Computed values

Formula & System & Functional & Remark & Core-level Ga 2p3/2 binding energy (from the vacuum level of the adsorbate-free surface, calibrated to one measured line) [eV] \\
\hline
a-InGaZnO4 (6.9 OH/nm²) & surface Ga atom (bonded to 3 O, and to O of the adsorbate; 1.2 Å below the adsorbate-free surface's top heavy atom) beside reacted MeOH (split into CH3O (on Ga) and H (on O)), coverage 0.86 × 10¹⁴ cm⁻² & r2SCAN ΔSCF on r2SCAN+rVV10 geometries & its lab check passed, but had no case like this; one small patch, and a learned potential made the glass; the surface is metastable, as it has a lower form; its calibration, in a metal, may not carry over; other products may be lower & 1122.08 \\